Simulation summary

Q: What does DFT-r2SCAN give for rhombohedral BaPdZn2 [R3m, #160]?
A: The real dielectric function ε1(633 nm) is -8.8 and the imaginary part of the dielectric constant at a wavelength of 633 nm is 9.9.

Q: What does DFT-r2SCAN give for tetragonal SrRuGa6 [P4/mmm, #123]?
A: The real dielectric function ε1(633 nm) is -8.4 and the imaginary part of the dielectric constant at a wavelength of 633 nm is 15.

Q: What does r²SCAN+rVV10 give for monoclinic Y6BiAs3Se2 [C2/m, #12]?
A: The real dielectric function ε1(633 nm) is 6.4 and the imaginary part of the dielectric constant at a wavelength of 633 nm is 4.8.

Task: estimate the DFT-r2SCAN result for cubic La4Rh7P6 [Im-3m, #229].
Answer: real dielectric function ε1(633 nm) -2.2 and imaginary part of the dielectric constant at a wavelength of 633 nm 20

Q: What does DFT-r2SCAN give for orthorhombic La2MgIr2 [Immm, #71]?
A: The real dielectric function ε1(633 nm) is 4.4 and the imaginary part of the dielectric constant at a wavelength of 633 nm is 16.

Q: What does DFT-r2SCAN give for orthorhombic Pd5Pt [Cmmm, #65]?
A: The real dielectric function ε1(633 nm) is -19 and the imaginary part of the dielectric constant at a wavelength of 633 nm is 19.

Q: What does DFT-r2SCAN give for tetragonal LaPd8Cu4 [I4/mmm, #139]?
A: The real dielectric function ε1(633 nm) is -3.1 and the imaginary part of the dielectric constant at a wavelength of 633 nm is 21.

Q: What does DFT-r2SCAN give for rhombohedral Ta2CrCo3 [R-3m, #166]?
A: The real dielectric function ε1(633 nm) is 0.48 and the imaginary part of the dielectric constant at a wavelength of 633 nm is 32.

Task: estimate the r²SCAN+rVV10 result for monoclinic SrAg3Bi2 [C2/m, #12].
Answer: real dielectric function ε1(633 nm) 6.1 and imaginary part of the dielectric constant at a wavelength of 633 nm 22

Q: What does DFT-r2SCAN give for hexagonal Tb5Ge3B [P6_3/mcm, #193]?
A: The real dielectric function ε1(633 nm) is 3.4 and the imaginary part of the dielectric constant at a wavelength of 633 nm is 15.

Q: What does DFT-r2SCAN give for tetragonal Ca2Ni3P4 [P-4m2, #115]?
A: The real dielectric function ε1(633 nm) is 3.8 and the imaginary part of the dielectric constant at a wavelength of 633 nm is 7.6.

Task: estimate the r²SCAN+rVV10 result for tetragonal LaAuTe [P4/nmm, #129].
Answer: real dielectric function ε1(633 nm) 11 and imaginary part of the dielectric constant at a wavelength of 633 nm 13

Q: What does DFT-r2SCAN give for tetragonal Nb5Ge3?
A: The real dielectric function ε1(633 nm) is 1.5 and the imaginary part of the dielectric constant at a wavelength of 633 nm is 21.

Q: What does DFT-r2SCAN give for Mg2ZrNb3N6 [C2/m]?
A: The real dielectric function ε1(633 nm) is -3.3 and the imaginary part of the dielectric constant at a wavelength of 633 nm is 10.

Q: What does DFT-r2SCAN give for Ba2Pd3Sn4Bi [P-4m2]?
A: The real dielectric function ε1(633 nm) is -3.8 and the imaginary part of the dielectric constant at a wavelength of 633 nm is 15.

Task: estimate the DFT-r2SCAN result for TaV3C [Pnma].
Answer: real dielectric function ε1(633 nm) 1.9 and imaginary part of the dielectric constant at a wavelength of 633 nm 26

Q: What does DFT-r2SCAN give for tetragonal CaLaAu4Zn2 [P4/mmm, #123]?
A: The real dielectric function ε1(633 nm) is -15 and the imaginary part of the dielectric constant at a wavelength of 633 nm is 11.

Task: estimate the DFT-r2SCAN result for orthorhombic ZrMnAl [Imma, #74].
Answer: real dielectric function ε1(633 nm) -2.2 and imaginary part of the dielectric constant at a wavelength of 633 nm 18

Task: estimate the DFT-r2SCAN result for Ni5Zn2Sb [I4/mmm].
Answer: real dielectric function ε1(633 nm) -8.1 and imaginary part of the dielectric constant at a wavelength of 633 nm 16

Q: What does DFT-r2SCAN give for hexagonal PdAg2F [P-6m2, #187]?
A: The real dielectric function ε1(633 nm) is 1.4 and the imaginary part of the dielectric constant at a wavelength of 633 nm is 8.8.

Q: What does DFT-r2SCAN give for tetragonal VFeAu [I4mm, #107]?
A: The real dielectric function ε1(633 nm) is 5.5 and the imaginary part of the dielectric constant at a wavelength of 633 nm is 29.

Q: What does DFT-r2SCAN give for orthorhombic Au4InSnBi2 [Imma, #74]?
A: The real dielectric function ε1(633 nm) is -28 and the imaginary part of the dielectric constant at a wavelength of 633 nm is 21.

Task: estimate the DFT-r2SCAN result for monoclinic Y2Cu7Ga3 [P2/m, #10].
Answer: real dielectric function ε1(633 nm) -7.8 and imaginary part of the dielectric constant at a wavelength of 633 nm 8.6

Q: What does DFT-r2SCAN give for monoclinic Ca3Ga2Si4 [C2/m, #12]?
A: The real dielectric function ε1(633 nm) is 1.6 and the imaginary part of the dielectric constant at a wavelength of 633 nm is 6.1.

Task: estimate the DFT-r2SCAN result for CaInSn [P63/mmc].
Answer: real dielectric function ε1(633 nm) 13 and imaginary part of the dielectric constant at a wavelength of 633 nm 29

Q: What does DFT-r2SCAN give for orthorhombic BaMg2Rh [Cmcm, #63]?
A: The real dielectric function ε1(633 nm) is -6.3 and the imaginary part of the dielectric constant at a wavelength of 633 nm is 15.

Q: What does DFT-r2SCAN give for rhombohedral Ba3Mg7Al2 [R-3m, #166]?
A: The real dielectric function ε1(633 nm) is -7.1 and the imaginary part of the dielectric constant at a wavelength of 633 nm is 16.

Task: estimate the DFT-r2SCAN result for hexagonal ThRh2Ga [P6_3/mmc, #194].
Answer: real dielectric function ε1(633 nm) 3.0 and imaginary part of the dielectric constant at a wavelength of 633 nm 19

Q: What does DFT-r2SCAN give for orthorhombic SrAg2Al10 [Fmmm, #69]?
A: The real dielectric function ε1(633 nm) is -25 and the imaginary part of the dielectric constant at a wavelength of 633 nm is 30.

Task: estimate the DFT-r2SCAN result for rhombohedral BaNi2Ga [R-3m, #166].
Answer: real dielectric function ε1(633 nm) -1.5 and imaginary part of the dielectric constant at a wavelength of 633 nm 12

Task: estimate the DFT-r2SCAN result for cubic RhGa [P2_13, #198].
Answer: real dielectric function ε1(633 nm) -3.9 and imaginary part of the dielectric constant at a wavelength of 633 nm 25

Task: estimate the DFT-r2SCAN result for Sc6GeSb2Te3 [C2/m].
Answer: real dielectric function ε1(633 nm) 7.7 and imaginary part of the dielectric constant at a wavelength of 633 nm 12